Simulation summary

Task: estimate the EAM (force field) result for Mo5W4Al (P4/mmm) (on the lattice of Ta5W4Al).
Answer: bulk modulus 160 GPa

Task: estimate the r²SCAN result for monoclinic Hg₄ZnSeTe₄ (Cm, #8).
Answer: bulk modulus 43 GPa

Task: estimate the PBEsol result for orthorhombic Hg₃SnSe₃Te (Amm2, #38).
Answer: bulk modulus 65 GPa

Q: What does MACE-MPA-0 (machine-learned potential) give for tetragonal MnFe₄Co₂Pd (P4/mmm, #123)?
A: The bulk modulus is 166 GPa.

Q: What does PET-OMat-S (machine-learned potential) give for tetragonal MgAg₂MoSe₄ (I4̄, #82) (remark: not the ground state)?
A: The bulk modulus is 49 GPa.

Task: estimate the MACE-MPA-0 (machine-learned potential) result for tetragonal Ba₂TcO₄ (I4/mmm, #139).
Answer: bulk modulus 88 GPa

Task: estimate the MACE-MPA-0 (machine-learned potential) result for BaGaO3 (Pm-3m).
Answer: bulk modulus 126 GPa

Task: estimate the PET-MAD-S 1.6 (machine-learned potential) result for rhombohedral Pd₃Si₄ (R3̄m, #166).
Answer: bulk modulus 144 GPa

Q: What does PET-OMat-S (machine-learned potential) give for orthorhombic FePdNi (Cmcm, #63)?
A: The bulk modulus is 65 GPa.

Q: What does r²SCAN give for rhombohedral TlSiP (R3m, #160)?
A: The bulk modulus is 64 GPa.

Task: estimate the EAM (force field) result for rhombohedral Co₃Cu₂ (R3̄m, #166).
Answer: bulk modulus 147 GPa

Task: estimate the PBEsol result for hexagonal ordered Si₀.₅Ge₀.₅ (P6₃mc, #186).
Answer: bulk modulus 81 GPa

Task: estimate the PBEsol result for hexagonal ScPd₆In₂ (P6̄2m, #189).
Answer: bulk modulus 148 GPa

Q: What does LDA give for rhombohedral CdAlAsTe (R3m, #160)?
A: The bulk modulus is 60 GPa.

Q: What does MACE-MPA-0 (machine-learned potential) give for cubic ScNbCo₄ (F4̄3m, #216)?
A: The bulk modulus is 170 GPa.

Q: What does PBEsol give for Ba2Au3Sn4As (P-4m2)?
A: The bulk modulus is 66 GPa.

Task: estimate the PBEsol result for CuNb2Sb3 (P-4m2).
Answer: bulk modulus 135 GPa

Task: estimate the PET-OMAD-S (machine-learned potential) result for tetragonal SrCuGe₃ (I4mm, #107).
Answer: bulk modulus 67 GPa

Q: What does GFN1-xTB (tight binding) give for Pd7Al (Fm-3m)?
A: The bulk modulus is 141 GPa.

Q: What does PBEsol give for Ti4AuIn3 (P4/mmm)?
A: The bulk modulus is 117 GPa.

Task: estimate the PET-OMat-S (machine-learned potential) result for LaMn2Si2N (Cmmm).
Answer: bulk modulus 129 GPa

Q: What does MACE-MPA-0 (machine-learned potential) give for orthorhombic TiIrCoCu (Pmmm, #47)?
A: The bulk modulus is 219 GPa.

Task: estimate the MACE-MPA-0+D3(BJ) (machine-learned potential) result for tetragonal Ba₂Y₂Si₂O (I4/mmm, #139).
Answer: bulk modulus 58 GPa

Q: What does r²SCAN give for trigonal CaTlO₆I (P312, #149)?
A: The bulk modulus is 94 GPa.